Q: What does GGA-PBE give for MgSiN2 (space group R3m) (+3% biaxial strain in the (0001) plane, other dimensions held)?
A: The mean distance to the nearest neighbour is 1.820 Å, the shortest distance from Si to its first shell of neighbours is 1.656 Å and the longest distance from Si to its first shell of neighbours is 1.656 Å.